At the r²SCAN shifted to the HSE06 gap level, Nd2O2Se [P-3m1] (remark: 4f levels left out) shows an energy at which direct absorption first reaches 1 per micrometre of 4.08 eV, a calculated E_onset − Eg of 0.95 eV, an energy at which direct absorption first reaches 10 per micrometre of 4.57 eV, an absorption coefficient at 589 nm from direct transitions of 0.00 per μm and an ideal solar cell efficiency for a 0.5 μm thick absorber with direct absorption only of 0.0 %.

At the r2SCAN meta-GGA level, the lithium erbium sulfide LiErS2 [R-3m] (remark: 4f levels left out) shows an energy above the ground-state hull of 0.0 meV atom⁻¹ and a mass density of 4.97 g/cm³.